## TiGe2O6 (P4_2/mnm, no. 136)
r2SCAN with the gap of HSE06, with independent particles results
max. principal optical refractive index extrapolated to zero photon energy: 2.20
single-oscillator energy E_0: 8.4 eV

## Li2CdTe2 (P3m1, no. 156)
r2SCAN+rVV10 with the gap of HSE06, with independent particles results
max. principal optical refractive index extrapolated to zero photon energy: 2.61
single-oscillator energy E_0: 4.8 eV